DFT results

compound, system, method, remark, segregation energy from the film's middle (negative if favorable) [eV per Mg]
unsupported 6-cation-layer HfO2 (001) slab cleaved from the monoclinic P21/c phase, "2×1 cell, bare, doped with 1 Mg for Hf and 1 O vacancy per 53 Å² cell, dopants in the second cation layer", PBEsol on r²SCAN+rVV10 geometries, the same calculation in r2SCAN+rVV10 missed its lab check, -0.988